compound	case	method	remark	thermochemical threshold energy at 0 K [eV]
gas-phase dissociative ionization e⁻ + NHiPr → MeCH=NH⁺ + CH3 + 2 e⁻	parent molecule: isopropylaminyl radical	B2GP-PLYP-D3(BJ)//ωB97X-D3(BJ)	not checked against measurements	10.03
gas-phase dissociative ionization e⁻ + Al(NMe2)3 → Al(NMe2)2 + NMe2⁺ + 2 e⁻	-	PBE0-D3(BJ)//ωB97X-D3(BJ)	not checked against measurements; a ground state's spin is unsure; the ion is taken intact, though it has a lower isomer	12.43
gas-phase dissociative ionization e⁻ + Ru(allyl)I(CO) → Ru(allyl)I + CO⁺ + 2 e⁻	-	r²SCAN-D4//ωB97X-D3(BJ)	not checked against measurements	16.23
gas-phase dissociative ionization e⁻ + B(CH2SiMe3)Cl2 → B(CH2SiMe3)Cl + Cl⁺ + 2 e⁻	-	B2GP-PLYP-D3(BJ)//ωB97X-D3(BJ)	not checked against measurements	18.04
the gas-phase dissociative electron attachment e⁻ + AsH2(SH) → AsH2 + SH⁻	-	r²SCAN-D4//ωB97X-D3(BJ)	not checked against measurements	0.29
ionizing collision of an electron with a free RhHCl2 molecule producing RhCl2 + H⁺ + 2e	-	r²SCAN-D4//ωB97X-D3(BJ)	not checked against measurements; a ground state's spin is unsure	16.17
gas-phase dissociative electron attachment e⁻ + SiH3(SiMe3) → SiH3 + SiMe3⁻	-	B2GP-PLYP-D3(BJ)//ωB97X-D3(BJ)	not checked against measurements	2.53
gas-phase dissociative ionization e⁻ + n-C4H10 → CH3CHCH2CH3 + H⁺ + 2 e⁻	parent molecule: butane	B2GP-PLYP-D3(BJ)//ωB97X-D3(BJ)	this method's mean absolute error is over its lab check's limit	17.64
gas-phase dissociative electron attachment e⁻ + InMe(vinyl) → In(vinyl)⁻ + CH3	-	B2GP-PLYP-D3(BJ)//ωB97X-D3(BJ)	not checked against measurements	0.76
the gas-phase dissociative electron attachment e⁻ + GaCl2(NEtMe) → GaCl(NEtMe) + Cl⁻	-	B2GP-PLYP-D3(BJ)//ωB97X-D3(BJ)	not checked against measurements	0.82
the gas-phase dissociative electron attachment e⁻ + Nb(OH)2 → Nb(OH)⁻ + OH	-	PBE0-D3(BJ)//ωB97X-D3(BJ)	not checked against measurements	4.82
the gas-phase dissociative electron attachment e⁻ + TiCpBr3 → TiCpBr2⁻ + Br	-	B2GP-PLYP-D3(BJ)//ωB97X-D3(BJ)	not checked against measurements	1.81
the gas-phase dissociative electron attachment e⁻ + Au(PF3) → Au + PF3⁻	-	B2GP-PLYP-D3(BJ)//ωB97X-D3(BJ)	not checked against measurements	1.13
the gas-phase dissociative electron attachment e⁻ + PH(tBu) → PH + tBu⁻	-	r²SCAN-D4//ωB97X-D3(BJ)	not checked against measurements	2.58
electron-impact dissociative attachment of SbHCl gas forming SbCl and H⁻	-	CCSD(T)//ωB97X-D3(BJ)	not checked against measurements	1.76
ionizing collision of an electron with a free CHBrI2 molecule producing CHBrI + I⁺ + 2e	-	ωB97M-V//ωB97X-D3(BJ)	-	12.18